Computed values

compound  system  functional  remark  initial-state chemical shift of the In 1s binding energy from its mean in the defect-free film [eV]  initial-state chemical shift of the In 1s XPS binding energy from the same atom's defect-free value [eV]
non-crystalline In-Ga oxide of metal composition In:Ga = 2:1  In atom (bonded to 6 O; 3.92 Å from the defect) at an O vacancy holding two H (charge 0; as two H on metals; the missing O was bonded to 2 In and 2 Ga; nearest metals In at 1.9 Å, Ga at 2.1 Å, In at 2.1 Å, Ga at 2.9 Å and Ga at 3.4 Å)  r2SCAN meta-GGA  not checked against measurements; a learned potential made the glass; includes a lasting rearrangement of the glass; with the core hole its sign may differ  -0.46  -0.04
non-crystalline In-Zn oxide of metal composition In:Zn = 2:1  In atom (bonded to 6 O; 2.61 Å from the defect) at interstitial H (charge -1; as a hydroxyl; nearest metals Zn at 2.4 Å, In at 2.6 Å, In at 2.7 Å, Zn at 2.8 Å and In at 2.9 Å)  r2SCAN meta-GGA  not checked against measurements; a learned potential made the glass; it may ionize in a larger cell; metals trap two of the electrons, and in HSE06 such forms are almost never as stable as charge +1; includes a lasting rearrangement of the glass; without the cell's charged background, about 0.2 eV higher per unit of positive charge; with the core hole its sign may differ  0.06  0.22
amorphous In-Zn oxide (In:Zn = 5:1)  In atom (bonded to 5 O; 2.83 Å from the defect) at interstitial H (charge -1; as a hydroxyl; nearest metals In at 2.6 Å, In at 2.8 Å, In at 2.8 Å, In at 2.8 Å and In at 2.8 Å)  r2SCAN meta-GGA  not checked against measurements; a learned potential made the glass; it may ionize in a larger cell; metals trap two of the electrons, and in HSE06 such forms are almost never as stable as charge +1; includes a lasting rearrangement of the glass; without the cell's charged background, about 0.2 eV higher per unit of positive charge; with the core hole its sign may differ  -0.08  0.01
amorphous mixed oxide of indium, gallium and zinc in the atomic proportions 3:2:1  In atom (bonded to 5 O; 2.60 Å from the defect) at interstitial H (charge -1; as H on metal; nearest metals Zn at 1.7 Å, In at 1.8 Å, In at 2.6 Å, In at 3.3 Å and Ga at 3.7 Å)  r2SCAN meta-GGA  not checked against measurements; a learned potential made the glass; usually not the lowest form at this charge; without the cell's charged background, about 0.2 eV higher per unit of positive charge; with the core hole its sign may differ  -0.23  -0.40
amorphous-phase In2O3  In atom (bonded to 6 O; 3.41 Å from the defect) at an O vacancy holding one H (charge +1; as H on metal; the missing O was bonded to 4 In; nearest metals In at 2.0 Å, In at 2.4 Å, In at 2.5 Å, In at 2.6 Å and In at 3.4 Å)  r2SCAN meta-GGA  not checked against measurements; a learned potential made the glass; without the cell's charged background, about 0.2 eV higher per unit of positive charge; with the core hole its sign may differ  -0.46  -0.07
amorphous InGaZnO4 of low density (4.75 g/cm³)  In atom (bonded to 5 O; 3.76 Å from the defect) at two interstitial H from a split H2 (charge 0; as one H on metal and a hydroxyl; the metals nearest to either H are Zn at 1.9 Å, In at 1.9 Å, Ga at 2.4 Å, In at 2.5 Å and Zn at 3.2 Å)  r2SCAN meta-GGA  not checked against measurements; a learned potential made the glass; with the core hole its sign may differ  0.09  0.36